[r2SCAN+rVV10//rev-vdW-DF2] reaction Al(CH3)2* + CuI* → Al(CH3)2I* + Cu* on Al/Cu-terminated η2-CuAl(001) (axes b < c < a) (remark: the same calculation in rev-vdW-DF2 missed its lab check): activation energy relative to the separately adsorbed reactants = 0.83 eV
[r2SCAN+rVV10] antipolar orthorhombic (Pbca) Hf0.5Zr0.5O2 doped with 6.25 cat.% Sr, charge-compensated by oxygen vacancies on 3.12% of the O sites, clamped to the polar phase's (001) plane at +2% biaxial strain, in its own lowest orientation, one quasi-random Hf15Zr15Sr2O62 cell (remark: not checked against measurements): energy relative to the polar orthorhombic Pca2_1 film = -38.6 meV per formula unit
[r2SCAN+rVV10] AlN(10-10) surface with every topmost Al capped by one OH and every topmost N by one H, surface O atom (bonded to Al, and to Si of the adsorbate; level with the adsorbate-free surface's top heavy atom) beside the adsorbed product of the step O-H* + SiH3(NiPr2) → O-SiH3* + HNiPr2, coverage 1.08 per nm² (remark: the surface is metastable, as it has a lower form; the product may have lower forms): length of the O–Al bond = 1.72 Å, oxygen–silicon bond distance to the adsorbate = 1.62 Å
[LAK on r2SCAN geometries] amorphous ternary oxide containing indium and zinc in a mole ratio of 1 to 2, In atom (bonded to 6 O at 2.18 to 2.29 Å), defect-free, quenched sample 6 (remark: such values missed their lab check, which had only other elements; a learned potential made the glass): ¹¹⁵In C_Q = -146 MHz